Within DFT (PBEsol), neutral C<sub>i</sub> in Ti<sub>5</sub>TaIn<sub>4</sub> (space group P4/mmm) (40-atom cell) is found to have a near-Fermi-level density of states (DOS, window half-width ≈ 0.4 eV) of 0.905 states/eV per atom.